r²SCAN gives a substitutional chlorine impurity (Cl_O) in low-density (5.53 g cm⁻³) amorphous InGaZnO₄ (oxygen site, original nearest neighbors: Ga 1.87 Å, In 2.11 Å, In 2.24 Å, In 2.42 Å) (remark: a learned potential made the glass; not checked against measurements; one site in one model; includes a lasting rearrangement of the glass) a transition level (-/+) below E_c of -0.71 eV.